At the RPBE on rescaled PBEsol geometries level, the solute Si on the (111) surface of Co (Fm-3m) (unreconstructed, with the B step (close-packed, with a triangular microfacet), on the vicinal (332) surface with terraces 11.3 Å wide, one Si per 7.3 Å of step, with Si attached to the step as an adatom) shows a μ(Si) of 0.1 μB.